{"compound": "double perovskite Cs2InBiCl6", "method": "B1WC", "remark": "without LO-TO splitting", "top zone-centre optical mode [cm^-1]": 251}
{"compound": "LuNi3Cu2", "space_group": "P6/mmm", "method": "PBEsol+DMFT", "max. long-lived d moment (PM state) [Bohr magnetons]": 0.125, "largest instantaneous d-shell magnetic moment [Bohr magnetons]": 1.002, "ratio of the quasiparticle effective mass to the band mass": 1.499}
{"compound": "Hf2ZnN", "space_group": "R-3m", "system": "+2.4% biaxial strain in the (0001) plane", "method": "PBEsol", "V/N [Å^3/atom]": 15.6}
{"compound": "Mn2OsC6As6", "space_group": "P-31m", "method": "PBEsol", "magnetic moment per atom [μ_B/atom]": 0.66}
{"compound": "Li5Se", "space_group": "P-62m", "method": "MACE-MPA-0 (machine-learned potential)", "V/N [Å^3/atom]": 16.6}
{"compound": "LuTi2Co3", "space_group": "P4/mmm", "method": "MS-PBEl", "electronic DOS in a window of about ±0.4 eV centered on the Fermi energy [states/eV per atom]": 0.454, "spin polarisation near the Fermi level [%]": 53.26, "largest on-site spin moment [Bohr magnetons]": 1.257}
{"compound": "Co4ZrTaSi4", "space_group": "Cmmm", "system": "under biaxial strain of -1.6% in the (001) plane", "method": "HSE06", "V/N [Å^3/atom]": 12.4}
{"compound": "SnSi9", "space_group": "Imm2", "method": "PET-OMAD-S (machine-learned potential)", "Debye temperature from elastic constants [K]": 460.9}
{"compound": "ZnTiF6", "space_group": "Fm-3m", "method": "r2SCAN", "remark": "doubtful", "effective mass of electrons [m₀]": 7.62}
{"compound": "Mg3GeN3", "space_group": "R-3", "method": "PET-MAD-S 1.6 (machine-learned potential)", "K0 [GPa]": 56}
{"compound": "AgGaGeSe4", "space_group": "I-4", "method": "r2SCAN+D3(BJ)-ATM", "E_form [eV per atom]": -0.44}
{"compound": "WRh2", "space_group": "Immm", "method": "WC", "electronic DOS in a window of about ±0.2 eV centered on the Fermi energy [states/eV per atom]": 0.977, "average vF [10⁵ m/s]": 3.976}